First-principles data

CsSrBiO3 (P-3m1) (temperature: 300) was studied in Boltzmann equation in r2SCAN, where its average lattice thermal conductivity at 300 K (r2SCAN) equals 2.29 W/(m K), its r2SCAN BTE phonon thermal conductivity κph in the direction of poorest heat conduction at 300 K equals 2.08 W/(m K), its lattice thermal conductivity anisotropy ratio κ_max/κ_min at 300 K (BTE, r2SCAN) equals 1.31, its mean relative phonon linewidth at 300 K (BTE, r2SCAN) equals 3.9 % and its Wigner coherence term as a fraction of the total lattice thermal conductivity at 300 K (r2SCAN, Boltzmann transport) equals 11 %.
CuRhO2 (P6_3/mmc) (temperature: 300) was studied in Boltzmann equation in r2SCAN, where its average lattice thermal conductivity at 300 K (r2SCAN) equals 84.9 W/(m K), its r2SCAN BTE phonon thermal conductivity κph in the direction of poorest heat conduction at 300 K equals 83.99 W/(m K), its lattice thermal conductivity anisotropy ratio κ_max/κ_min at 300 K (BTE, r2SCAN) equals 1.03, its mean relative phonon linewidth at 300 K (BTE, r2SCAN) equals 0.3 % and its Wigner coherence term as a fraction of the total lattice thermal conductivity at 300 K (r2SCAN, Boltzmann transport) equals 0.0 %.